Crystal; Space group; Method; Magnetic moment [μ_B/atom]
GeBr₂F₂; #15; r2SCAN+rVV10; 0.00
Sn4As3; R-3m; rev-vdW-DF2; 0.00